Simulation summary

Formula; Case; Method; Remark; Quadrupole coupling C_Q of ¹⁷O [MHz]; Field-gradient asymmetry η
low-density a-InGaZnO4 (ρ = 5.24 g/cm³); "O atom (bonded to 2 Ga and 2 Zn; to 2 Ga and 1 Zn without the defect; 3.22 Å from the defect) at an O vacancy with one H 2.4 Å away (charge -1; as H on metal; the missing O was bonded to 1 Ga and 2 Zn; the metals nearest to the vacant site are Zn at 1.5 Å, Ga at 1.6 Å, Zn at 1.6 Å, Zn at 3.5 Å and Ga at 3.6 Å)"; r2SCAN; "such values missed their lab check; a learned potential made the glass; metals trap two of the electrons, and in HSE06 such forms are almost never as stable as charge +1"; 3.49; 0.30
amorphous In-Ga-Zn-O (In:Ga:Zn = 3:1:1); "O atom (neighbours Ga at 1.82 Å (which has 4 O), Zn at 2.04 Å (4 O), In at 2.20 Å (6 O), In at 2.64 Å (5 O); 2.39 Å from the defect) at interstitial H (charge -1; as H on metal; nearest metals Zn at 1.9 Å, In at 1.9 Å, In at 2.1 Å, In at 3.1 Å and In at 3.2 Å)"; HSE06 on r2SCAN geometries; "such values missed their lab check; a learned potential made the glass; usually not the lowest form at this charge; includes a lasting rearrangement of the glass; the sign means little, as η is near 1"; 2.01; 0.87